Simulation summary

Within DFT (r2SCAN), an isolated As solute atom in NiCoSi₂ in P2₁/m, #11 is found to have a heat of solution of As of 0.19 eV, a heat of solution of As at saturation of 0.35 eV, a change of volume by one atom of As of 2.9 Å³ and an excess of the heat at saturation over that from the element of 0.17 eV.
Within DFT (r2SCAN), Hf₂ScNaS₆ in P-31m, #162 is found to have a volume of 24.2 Å³ per atom.